Computed values

Crystal; Space group; Case; Functional; Remark; Result
Au2Ga2Sb; P63/mmc; neutral Au-on-Sb antisite, 30-atom cell, from the pure elements; HSE06 hybrid DFT; doubtful: it includes the strain energy of another functional's geometry; formation energy 0.1 eV
CuIn2AsSe2; I-4m2; (100) surface, 8.4 Å film; DFT (PBEsol); -; electron affinity (EA) 4.5 eV
Mn5Te6; No. 148; -; DFT (PBEsol); -; net magnetic moment μ 1.5 μB per atom
orthorhombic LaYO3(001) slab; No. 62; film 11.7 angstroms in thickness; HSE06 hybrid DFT; -; "average nearest-neighbor distance ⟨d_NN⟩ 2.243 Å; film thickness (nucleus to nucleus) 10.32 Å; shortest interatomic distance 2.128 Å"
Sc2Zr3C4; C2/m; (110) surface, 12.5 Å film; vdW-DF2; -; density of states N(E) averaged over approximately E_F ± 0.2 eV 0.454 states/eV per atom
Co4Pt5Ni(110) slab; No. 123; film 7.5 angstroms in thickness; GAM; -; "density of states N(E) averaged over approximately E_F ± 0.2 eV 1.479 states/eV per atom; spin polarization near the Fermi level -77.69 %; maximum spin magnetic moment on a single atom 2.172 μ_B"
NbTi5Si6; Immm; neutral N interstitial, 24-atom cell, from the pure elements; r²SCAN+SOC; doubtful: it includes the strain energy of another functional's geometry; formation energy -0.2 eV
SnAu2F8; No. 2; isolated sheet, 1 layer thick; vdW-DF-cx; -; electron affinity (EA) 7.3 eV